First-principles data

Calculations on HCOOH* → HCOO* + H* on Ru(0001) already carrying 2.0 × 10¹⁴ CH2CHCHCH2/cm² (supercell area of 1.02 nm²) with RPBE//rev-vdW-DF2 (remark: any barrier to entering the layer is left out) yield an apparent activation energy relative to the gas-phase reactant of 0.12 eV.
With optB88-vdW//rev-vdW-DF2, we obtain for the reaction MoO2(acac)2* → MoO2(acac)* + acac* on Mo(321) precovered with 5.4 CH3 per nm² (1.67 nm² cell, acac: acetylacetonate) (remark: the same calculation in rev-vdW-DF2 missed its lab check on clean surfaces' barriers; the barrier may be far too high, as the path may not begin at the reactant's lowest pose; the layer rearranges into a higher form than its reference, and a lower one may exist; the search may have missed a lower arrangement of the layer; DFT didn't follow the whole path) an apparent activation energy relative to the gas-phase reactant of -3.58 eV.
Calculations on the elementary step SiH4* → SiH3* + H* on the Rh(111) surface precovered by 2.5 Me-amd nm⁻² (1.57 nm² cell, Me-amd: N,N'-dimethylacetamidinate) with r2SCAN+rVV10//rev-vdW-DF2 (remark: the same calculation in rev-vdW-DF2 missed its lab check on clean surfaces' barriers; the path may rise further; only an estimate, as no saddle converged; the slab's lower magnetic state isn't used) yield an apparent activation energy relative to the gas-phase reactant of -0.11 eV.
With r2SCAN+rVV10//rev-vdW-DF2, we obtain for dissociation of adsorbed HI into H* and I* on Ir(111) at an I precoverage of 5.8 nm⁻² (supercell area of 1.03 nm²) (remark: the same calculation in rev-vdW-DF2 missed its lab check on clean surfaces' barriers; any barrier to entering the layer is left out) an apparent activation energy relative to the gas-phase reactant of -0.79 eV.